Calculated properties

crystal, system, theory, remark, result
OSG network (SiCOH) of composition Si22C22O33H66 with as many CH3 groups as silicon atoms, "reaction Si-CH3 + HBr → Si-Br + CH4 of one molecule with one Si-CH3 bond, attack on Si bonded to 3 O and 1 C, cleaving one typical 1.84 Å bond to C that carries 3 H and 1 Si, at 109°, 112° and 112° to that bond", r2SCAN on r2SCAN+rVV10 geometries, the same calculation in r2SCAN+rVV10 missed its lab check on reaction energies; the glass is a bond-switching model, "final-state energy relative to the free reactant molecule and pristine glass (by-product in the gas phase, negative if exoergic) -0.99 eV"
fragmentation of surface-bound Al(CH3)3 into Al(CH3)2 and CH3 adsorbates on Al-terminated RuAl(100) after preadsorption of 13.0 × 10¹⁴ F atoms/cm², surface cell area 1.07 nm², rev-vdW-DF2, "the surface itself rearranges; the layer rearranges into a higher form than its reference, and a lower one may exist; an earlier saddle may be higher", "Al-C bond length in the transition state (breaking bond) 3.19 Å; absolute value of the transition-state imaginary frequency, frozen slab 44 cm⁻¹; Q_ads^TS (Bader, net) 0.25 e; zero-point energy contribution to the forward activation barrier 0.00 eV"
4H-SiC, "complex formed by Si-site Mg and Si-site Mg, Si(k) and Si(k) sites, total magnetization 2 μ_B (q = -2) and 1 μ_B (q = -3)", HSE, "the spin is unsure; the pair isn't bound at some charges; such barriers missed their lab check, and real ones can be far lower", "Marcus-theory energy barrier to electron capture, initial charge -2 1.63 eV; Marcus barrier for hole capture in charge state -3 1.03 eV"
amorphous In-Ga-Zn-O (In:Ga:Zn = 1:1:2), "O atom (bonded to 2 Ga and 1 Zn; 3.85 Å from the defect) at an O vacancy with one H 4.3 Å away (charge -1; as H on metal; the missing O was bonded to 2 In and 2 Zn; the metals nearest to the vacant site are In at 1.7 Å, Zn at 1.9 Å, Zn at 2.0 Å, Zn at 2.6 Å and Zn at 3.3 Å)", LAK on r2SCAN geometries, "such values missed their lab check; a learned potential made the glass; it may ionize in a larger cell; metals trap two of the electrons, and in HSE06 such forms are almost never as stable as charge +1; includes a lasting rearrangement of the glass", NQCC C_Q for ¹⁷O -4.08 MHz